Compound  Symmetry  Case  experiment  Functional  Remark  Result
monoclinic N3Sc2Y  C2/m, #12  scandium-site gallium, sublattice concentration 1/10  -  PBE  doubtful: it includes the strain energy of another functional's geometry  substitution energy 4.34 eV
Ta2O5  Cmmm  -  Ta2O5 (phase not stated): band gap = 4.0 eV (approximate)  optB86b-vdW  -  computed band gap 2.19 eV
GeNiPtSi  -  (010)-oriented slab, about 12 Å thick, with iridium in place of the outermost platinum  -  r²SCAN  -  work function 4.82 eV
cubic Cu4OSe(110) surface  P-43m, #215  13.2 Å thick  -  r2SCAN+rVV10  -  surface energy 0.39 J/m²
orthorhombic Al2PtTa  Pmc2_1, #26  -  -  PBEsol  -  volume 15.6 Å³ per atom
orthorhombic PtSi  -  -  a = 5.93 Å (oP8, on the paper's own axes), density = 12.4 g/cm³ (300 K)  PBEsol  -  lattice constant a 5.567 Å; lattice constant b 3.605 Å; lattice constant c 5.918 Å; density 12.48 g/cm³; mean distance to the nearest neighbour 2.419 Å; shortest distance between two atoms 2.419 Å
rhombohedral CoO3Y(11-20) surface  R-3c, #167  10.6 Å thick  -  LDA  doubtful: the gap is so narrow that the bands may be crossed or inverted  computed smallest direct gap 0.206 eV
tetragonal O6ReW  P4/mmm, #123  tungsten-site tantalum, sublattice concentration 1/4  -  r²SCAN  doubtful: it includes the strain energy of another functional's geometry  substitution energy -1.87 eV
rhombohedral CGeSiSn  R3m, #160  -  -  PBE  -  volume 19.0 Å³ per atom
In2GaAlAs4  R3m  neutral Al vacancy, 32-atom cell, from the pure elements  -  BLYP  doubtful: it includes the strain energy of another functional's geometry  defect formation energy 2.99 eV
trigonal Al2Cu  P-3m1, #164  neutral aluminum-on-copper antisite defect, Al-rich environment, 27 atoms per supercell  -  LAK  doubtful: it includes the strain energy of another functional's geometry  defect formation energy 0.37 eV
rhombohedral AsGaP2Se6  R3, #146  atomically thin sheet, 4 monolayers  -  HSE06@PBE  doubtful  electron affinity 4.17 eV